First-principles data

Ge4Mo3Si4Ta in Pm by GGA-PBEsol -> N(E) within ~0.4 eV of E_F 0.210 states/eV per atom, Hill-averaged shear modulus G_H 136.4 GPa, Hill Young's modulus E_H 328.5 GPa, Poisson's ratio from the Hill-averaged bulk and shear moduli 0.204
Co4NbPt in F-43m, neutral platinum-on-cobalt antisite defect, 24-atom supercell by vdW-DF2 -> N(E) within ~0.4 eV of E_F 1.471 states/eV per atom, spin polarization ratio near the Fermi energy -50.81 %, total spin moment m_s of the cell 14.21 μB, maximum local spin moment 1.034 μB
O4WZr in I41/amd by r²SCAN -> N(E) within ~0.4 eV of E_F 0.658 states/eV per atom
Al16Ir7Ti6 in Fm-3m, gallium incorporated on the aluminum sublattice (13-fold site), substitution level 1/16 by HSE12 (remark: doubtful) -> N(E) within ~0.4 eV of E_F 0.345 states/eV per atom
Ga2SiV5 in Fmmm, neutral vacancy on the silicon sublattice, 32-atom supercell by GGA-PBEsol -> N(E) within ~0.4 eV of E_F 0.726 states/eV per atom
Pt2Te3 in R-3m, sulfur incorporated on the tellurium sublattice (site 1 of 3), 4.17% S substitution by MS-PBEl -> N(E) within ~0.4 eV of E_F 0.326 states/eV per atom
Ir9NiRu2 in P4/mmm, neutral vacancy on the nickel sublattice, 48-atom supercell by MS-PBEl -> N(E) within ~0.4 eV of E_F 0.949 states/eV per atom
CN6Ti7 in C2/m, neutral vacancy on the nitrogen sublattice (site 1 of 3), 42-atom supercell by SG4 -> N(E) within ~0.4 eV of E_F 0.400 states/eV per atom
CdCuMg2Si2TiZn2 in Amm2 by GGA-PBEsol -> N(E) within ~0.4 eV of E_F 0.321 states/eV per atom, energy relative to the composition-weighted average of Mg3CuZn2CdSi2 and Ti3CuZn2CdSi2 in their Amm2 forms -16.70 meV per atom
AlV2 in I4/mmm, neutral vacancy on the vanadium sublattice, 27-atom supercell by GGA-PBEsol -> N(E) within ~0.4 eV of E_F 0.987 states/eV per atom
Ag2Pd9Sc in P4/mmm, neutral vacancy on the silver sublattice, 24-atom supercell by optB86b-vdW -> N(E) within ~0.4 eV of E_F 0.905 states/eV per atom
IrRh in P4/mmm by GGA-PBEsol -> N(E) within ~0.4 eV of E_F 1.148 states/eV per atom
Pt2Al3 in P-3m1, Hg substituting for Al (6-fold site), 1 in 18 by GGA-PBEsol -> N(E) within ~0.4 eV of E_F 0.213 states/eV per atom
Sb8Se3 in C2/m, bromine incorporated on the selenium sublattice (3-fold site), substitution level 1/9 by r2SCAN+rVV10 -> N(E) within ~0.4 eV of E_F 0.239 states/eV per atom
FeTi2V3 in R-3m, tungsten incorporated on the titanium sublattice, substitution level 1/8 by SG4 -> N(E) within ~0.4 eV of E_F 0.837 states/eV per atom
FeMoO4 in F-43m, As substituting for O, 1 in 16 by r²SCAN -> N(E) within ~0.4 eV of E_F 0.293 states/eV per atom, spin polarization ratio near the Fermi energy -98.30 %, total spin moment m_s of the cell 17 μB, maximum local spin moment 3.519 μB